At the HSE06 level, a phosphorus–germanium defect pair (P_{Si}–Ge_{Si}) in β-Si3N4 (total spin moment of 1 μB in the 0 charge state and 0 μB in the -1 charge state, with a metastable structure in the 0 charge state) (remark: one charge is never the lowest (negative U); it has rearranged away from the named sites; such energies were too low in their lab check) shows a vertical photoionization energy (electron release from charge -1) of 4.81 eV and a vertical emission energy if radiative (hole capture at charge -1) of 0.95 eV.
According to DD-r2SCAN, Tc on Zr's site in monoclinic ZrO2 (P21/c) (net spin 1 μB at charge -2 and 2 μB at charge -3) (remark: the spin is unsure; a lower electronic state was found; one charge is never the lowest (negative U); such values missed their lab check) has a vertical photoionization energy (electron release from charge -3) of 2.40 eV.
At the HISS level, a substitutional manganese impurity at the titanium site (Mn_{Ti}) in anatase TiO2 (net magnetization 2 μB (q = +1), 3 μB (q = 0)) (remark: the same atoms are lower as another defect; the spin is unsure; may be a broken-symmetry spin state; the host also self-traps holes; such values missed their lab check) shows a vertical photoionization energy (hole release from charge +1) of 2.79 eV.
At the r²SCAN level, a substitutional carbon impurity at the lanthanum site (C_{La}) in A-type La2O3 (net magnetization 1 μB (q = +2), 0 μB (q = +1)) (remark: the same atoms are lower as another defect; the host also self-traps holes; such energies were too low in their lab check) shows a vertical photoionization energy (hole release from charge +2) of 1.25 eV.
According to r²SCAN, a lutetium–indium defect pair (Lu_{Hf}–In_{Hf}) in monoclinic HfO2 (P21/c, No. 14) (net magnetization 0 μB (q = 0), 1 μB (q = -1)) (remark: one charge is never the lowest (negative U); the host also self-traps holes; such energies were too low in their lab check) has a vertical photoionization energy (hole release from charge 0) of 4.55 eV.
At the DD-r2SCAN level, Al on Y's site in cubic Y2O3 (Ia-3) (on the Y site with 6 O neighbours at a mean 2.28 Å, net spin 0 μB at charge 0 and 1 μB at charge -1) (remark: such values missed their lab check) shows a vertical photoionization energy (electron release from charge -1) of 2.13 eV.
According to HSE06, a substitutional magnesium impurity at the indium site (Mg_{In}) in bixbyite In2O3 (In site, CN = 6 (O), d_avg = 2.19 Å, M = 1 μB (q = 0), 0 μB (q = -1), metastable at q = -1) (remark: the same atoms are lower as another defect; the host also self-traps holes; such energies were too low in their lab check) has a vertical photoionization energy (hole release from charge 0) of 2.23 eV.